Computed values

With DFT (PBEsol), we obtain for In at the Al position (InAl) in rhombohedral AlMg (R-3m, #166) (1 in 16) (remark: doubtful: it includes the strain energy of another functional's geometry) a substitution energy of -0.2 eV.

Calculations on a neutral Ti vacancy in Hf2TiC3 (P-3m1) (24-atom cell) with DFT (PBEsol) yield a density of states within about 0.4 eV of the Fermi level of 0.286 states/eV per atom.

Calculations on trigonal ordered CuS0.5Se0.5 (P3m1, #156) with DFT-LDA yield a density of states within about 0.4 eV of the Fermi level of 0.321 states/eV per atom.

Calculations on As substituting for S in HfSTe (P3m1) (1 in 9) with PET-OMAD-S (machine-learned potential) (remark: doubtful: it includes the strain energy of another functional's geometry) yield a substitution energy of 1.8 eV.